{"compound": "Co4Hf2ScSi4", "space_group": "C2/m", "method": "DFT-PBEsol", "density of states within about 0.4 eV of the Fermi energy [states/eV per atom]": 0.635}
{"compound": "silver indium selenide", "space_group": "R-3m", "method": "sX-LDA", "density of states within about 0.4 eV of the Fermi energy [states/eV per atom]": 0.222}
{"compound": "AlIn4N2As3", "space_group": "P1", "system": "neutral O interstitial defect, calculated in a cell of 30 atoms", "method": "DFT-PBEsol", "density of states within about 0.4 eV of the Fermi energy [states/eV per atom]": 0.108}
{"compound": "PtCo2Ti", "space_group": "P42/mmc", "system": "neutral H interstitial defect, calculated in a cell of 32 atoms", "method": "DFT-PBEsol", "density of states within about 0.4 eV of the Fermi energy [states/eV per atom]": 0.949}
{"compound": "Sc4SiTe3", "space_group": "P2/c", "system": "neutral Si vacancy, calculated in a cell of 32 atoms", "method": "DFT-r2SCAN", "density of states within about 0.4 eV of the Fermi energy [states/eV per atom]": 0.574}
{"compound": "Ru3MoV2", "space_group": "P4/mmm", "system": "neutral Mo vacancy, calculated in a cell of 24 atoms", "method": "DFT-r2SCAN", "density of states within about 0.4 eV of the Fermi energy [states/eV per atom]": 0.987}
{"compound": "ZrCo2Si2", "space_group": "I4/mmm", "system": "W substituting for Zr, site fraction 1/5", "method": "TM", "density of states within about 0.4 eV of the Fermi energy [states/eV per atom]": 0.532}
{"compound": "Ga6Cu4La", "space_group": "P-6m2", "system": "neutral Cu vacancy (9-fold site), calculated in a cell of 33 atoms", "method": "optB88-vdW", "density of states within about 0.4 eV of the Fermi energy [states/eV per atom]": 0.342}
{"compound": "Cu2AgSbTe4", "space_group": "I-42m", "method": "HISS", "density of states within about 0.4 eV of the Fermi energy [states/eV per atom]": 0.054}
{"compound": "Cu5Ti", "space_group": "F-43m", "system": "neutral Ti vacancy, calculated in a cell of 24 atoms", "method": "DFT-r2SCAN", "remark": "doubtful: the average over energy may be far from the value at the Fermi level itself, and can even change the other way", "density of states within about 0.4 eV of the Fermi energy [states/eV per atom]": 0.558}
{"compound": "Sn2Pt", "space_group": "P21/c", "method": "DFT-r2SCAN", "density of states within about 0.4 eV of the Fermi energy [states/eV per atom]": 0.405}
{"compound": "Pt4ThLaSi4", "space_group": "C2/m", "system": "neutral Si vacancy (site 2 of 2), calculated in a cell of 30 atoms", "method": "DFT-HSE06", "density of states within about 0.4 eV of the Fermi energy [states/eV per atom]": 0.398}
{"compound": "nickel aluminate", "space_group": "I41/amd", "system": "Au substituting for Al, site fraction 1/8", "method": "DFT-PBEsol", "density of states within about 0.4 eV of the Fermi energy [states/eV per atom]": 0.374, "electron spin polarization in an energy window around E_F [%]": -87.14, "total magnetization of the cell [μB]": 8, "largest on-site spin moment [μB]": 1.584}
{"compound": "In4Pd3Ir", "space_group": "P4/mmm", "method": "DFT-HSE06", "density of states within about 0.4 eV of the Fermi energy [states/eV per atom]": 0.236}
{"compound": "Pd9AuSn2", "space_group": "P4/mmm", "system": "neutral Pd vacancy (site 2 of 4), 24-atom cell", "method": "DFT-r2SCAN", "density of states within about 0.4 eV of the Fermi energy [states/eV per atom]": 0.718}
{"compound": "Ag6AuPd", "space_group": "P-6m2", "system": "neutral Au-on-Ag antisite defect (site 1 of 2), calculated in a cell of 24 atoms", "method": "DFT-PBEsol", "density of states within about 0.4 eV of the Fermi energy [states/eV per atom]": 0.281}
{"compound": "WRh3", "space_group": "P63/mmc", "system": "V substituting for W, 1 in 6", "method": "DFT-PBEsol", "density of states within about 0.4 eV of the Fermi energy [states/eV per atom]": 0.700}
{"compound": "GaIr2Sr2Ge", "space_group": "P4mm", "method": "DFT-r2SCAN", "density of states within about 0.4 eV of the Fermi energy [states/eV per atom]": 0.452}
{"compound": "Pd2ZrSr", "space_group": "P4/mmm", "system": "neutral Zr vacancy, calculated in a cell of 32 atoms", "method": "DFT-r2SCAN", "density of states within about 0.4 eV of the Fermi energy [states/eV per atom]": 0.577}
{"compound": "Ru2W2NbTa3", "space_group": "Pmm2", "system": "neutral Ru-on-W antisite defect, calculated in a cell of 32 atoms", "method": "HSEsol", "remark": "doubtful: the average over energy may be far from the value at the Fermi level itself, and can even change the other way", "density of states within about 0.4 eV of the Fermi energy [states/eV per atom]": 0.326}
{"compound": "Al3Ru6Ta2Ti", "space_group": "P-3m1", "system": "W substituting for Ta, dopant: W, 25%", "method": "vdW-DF3-opt2", "density of states within about 0.4 eV of the Fermi energy [states/eV per atom]": 0.351}
{"compound": "SnAl3Ga2Sr5", "space_group": "P-6m2", "system": "neutral Al-on-Ga antisite defect, calculated in a cell of 33 atoms", "method": "r²SCAN+SOC", "density of states within about 0.4 eV of the Fermi energy [states/eV per atom]": 0.332}
{"compound": "Pd6SrSb4", "space_group": "P-6m2", "system": "Y substituting for Sr, site fraction 1/6", "method": "DFT-PBEsol", "density of states within about 0.4 eV of the Fermi energy [states/eV per atom]": 0.446}
{"compound": "Ni2SrGe", "space_group": "P63/mmc", "system": "neutral Ni-on-Ge antisite defect, calculated in a cell of 32 atoms", "method": "DFT-r2SCAN", "density of states within about 0.4 eV of the Fermi energy [states/eV per atom]": 0.612}
{"compound": "Mg4Rh2AuCu", "space_group": "R-3m", "system": "neutral Mg vacancy (14-fold site), 32-atom cell", "method": "DFT-HSE06", "density of states within about 0.4 eV of the Fermi energy [states/eV per atom]": 0.295}
{"compound": "ZnAu5Pd2", "space_group": "Pbam", "method": "DFT (LDA)", "density of states within about 0.4 eV of the Fermi energy [states/eV per atom]": 0.294}
{"compound": "Ge7SiC4", "space_group": "P3m1", "system": "neutral C vacancy (site 1 of 4), calculated in a cell of 36 atoms", "method": "DFT-r2SCAN", "density of states within about 0.4 eV of the Fermi energy [states/eV per atom]": 0.150}
{"compound": "Ni2CoTi2Si10", "space_group": "R-3m", "system": "neutral Si vacancy (next to 3 Ni, 6 Si and 1 Ti), calculated in a cell of 45 atoms", "method": "DFT (LDA)", "density of states within about 0.4 eV of the Fermi energy [states/eV per atom]": 0.364}
{"compound": "Ga2Ba3", "space_group": "P4/mbm", "system": "neutral H interstitial defect, calculated in a cell of 40 atoms", "method": "DFT-r2SCAN", "density of states within about 0.4 eV of the Fermi energy [states/eV per atom]": 1.070}
{"compound": "La8SbP3Te4", "space_group": "R-3m", "method": "r²SCAN+SOC", "density of states within about 0.4 eV of the Fermi energy [states/eV per atom]": 0.418}
{"compound": "RhW3B3", "space_group": "Cmcm", "method": "DFT-HSE06", "density of states within about 0.4 eV of the Fermi energy [states/eV per atom]": 0.317}
{"compound": "SnTi3C", "space_group": "Cmcm", "system": "neutral C vacancy, calculated in a cell of 30 atoms", "method": "DFT-HSE06", "density of states within about 0.4 eV of the Fermi energy [states/eV per atom]": 0.533}